Computed values

one sulfur atom on defect-free free-standing hexagonal bilayer SiO₂ / HSE06-D3(BJ) on r2SCAN+rVV10 geometries (remark: r2SCAN+rVV10 missed the one such barrier measured; the atom probably desorbs more easily than it passes; partly strain, at r2SCAN+rVV10's lattice constant) / activation energy for crossing the sheet from the site where it lands: 0.75 eV / barrier to pass through the sheet from its deepest site: 0.71 eV
one Ni atom on free-standing monolayer h-BN with a four-atom hole (one N and its three neighbours) whose 6 rim atoms each carry one H / rev-vdW-DF2 on r2SCAN+rVV10 geometries (remark: not checked against measurements; a trap on the path costs more to leave) / permeation barrier across the sheet, referenced to the landing site: 0.37 eV